{"formula": "Ta5Nb4Pd2", "sg": "C2/m, no. 12", "xc": "r2SCAN meta-GGA", "width of the hyperbolic region [eV]": 0.00, "interband ε2 averaged over 800–2500 nm": 68}
{"formula": "Y2MgRh5Si2", "sg": "P4/mbm, no. 127", "xc": "r2SCAN meta-GGA", "width of the hyperbolic region [eV]": 0.00, "interband ε2 averaged over 800–2500 nm": 36}
{"formula": "Cs2TlAg2Br7", "sg": "I4/mmm, no. 139", "xc": "r²SCAN+rVV10", "width of the hyperbolic region [eV]": 0.52, "interband ε2 averaged over 800–2500 nm": 5.4}
{"formula": "ordered Zr0.5Ti0.5Ag2", "sg": "P4/mmm, no. 123", "xc": "r2SCAN meta-GGA", "width of the hyperbolic region [eV]": 0.00, "interband ε2 averaged over 800–2500 nm": 32}
{"formula": "Fe4Co3", "sg": "I4/mmm, no. 139", "xc": "r2SCAN meta-GGA", "width of the hyperbolic region [eV]": 0.00, "interband ε2 averaged over 800–2500 nm": 17}
{"formula": "Sr2PdAgIn4", "sg": "Amm2, no. 38", "xc": "r2SCAN meta-GGA", "width of the hyperbolic region [eV]": 0.00, "interband ε2 averaged over 800–2500 nm": 33}
{"formula": "TaPd14Cu", "sg": "P4/mmm, no. 123", "xc": "r2SCAN meta-GGA", "width of the hyperbolic region [eV]": 0.00, "interband ε2 averaged over 800–2500 nm": 59}
{"formula": "CoPd7", "sg": "I4/mmm", "xc": "r2SCAN meta-GGA", "width of the hyperbolic region [eV]": 0.00, "interband ε2 averaged over 800–2500 nm": 53}
{"formula": "YCuZn", "sg": "C2/m, no. 12", "xc": "r2SCAN meta-GGA", "width of the hyperbolic region [eV]": 0.00, "interband ε2 averaged over 800–2500 nm": 45}
{"formula": "LaNiIrAl5", "sg": "Imm2", "xc": "r2SCAN meta-GGA", "width of the hyperbolic region [eV]": 0.00, "interband ε2 averaged over 800–2500 nm": 34}
{"formula": "Sr2PtZn", "sg": "Amm2", "xc": "r2SCAN meta-GGA", "width of the hyperbolic region [eV]": 0.00, "interband ε2 averaged over 800–2500 nm": 25}
{"formula": "Au3Sn2Ge", "sg": "Cmc21", "xc": "r2SCAN meta-GGA", "width of the hyperbolic region [eV]": 0.00, "interband ε2 averaged over 800–2500 nm": 51}
{"formula": "In5GaBi", "sg": "P4/mmm, no. 123", "xc": "r2SCAN meta-GGA", "width of the hyperbolic region [eV]": 0.00, "interband ε2 averaged over 800–2500 nm": 75}
{"formula": "LaYTe2", "sg": "R-3m, no. 166", "xc": "r²SCAN+rVV10", "width of the hyperbolic region [eV]": 0.00, "interband ε2 averaged over 800–2500 nm": 3.1}
{"formula": "La8RuZn2", "sg": "C2/m, no. 12", "xc": "r2SCAN meta-GGA", "width of the hyperbolic region [eV]": 0.00, "interband ε2 averaged over 800–2500 nm": 54}
{"formula": "CaCu5", "sg": "P6/mmm, no. 191", "xc": "r2SCAN meta-GGA", "width of the hyperbolic region [eV]": 0.00, "interband ε2 averaged over 800–2500 nm": 21}